Compound, Space group, Functional, Result
In8N3As4Sb, No. 156, MACE-MPA-0 (machine-learned potential), "single-crystal elastic constant C44 15.29 GPa; Poisson's ratio (Voigt–Reuss–Hill average) 0.366; empirically predicted hardness H_V 2.713 GPa; speed of sound (longitudinal, polycrystalline) 3.810 km s⁻¹; polycrystalline transverse sound velocity 1.753 km s⁻¹; Θ_D (elastic) 202.4 K"
Ti2CoAl5, No. 123, PET-OMat-S (machine-learned potential), "single-crystal elastic constant C44 89.66 GPa; Poisson's ratio (Voigt–Reuss–Hill average) 0.246; speed of sound (longitudinal, polycrystalline) 7.246 km s⁻¹; polycrystalline transverse sound velocity 4.208 km s⁻¹; Θ_D (elastic) 565.1 K"